DFT results

an extra C atom in amorphous Ru72B28, in one cell, at the highest saddle of the easiest endless path, with nearby atoms Ru 1.87, Ru 1.91, Ru 1.96, Ru 2.22 Å away, without zero-point energy; PBEsol on rescaled r2SCAN geometries (remark: not checked against measurements; a most stable site has a host atom moved to another place, and a lower one may have been missed; for H in metallic glasses such barriers are mostly above the measured ones; a learned potential made the glass); energy barrier to diffusion E_diff: 1.53 eV
an extra O atom in amorphous W4N, in one cell, at the highest saddle of the easiest endless path, with nearby atoms W 1.93, W 1.95, W 2.16, W 2.19 Å away, without zero-point energy; RPBE on rescaled r2SCAN geometries (remark: not checked against measurements; a site's energy may be too low, if the glass itself settled; a most stable site has a host atom moved to another place, and a lower one may have been missed; for H in metallic glasses such barriers are mostly above the measured ones; a learned potential made the glass); energy barrier to diffusion E_diff: 2.05 eV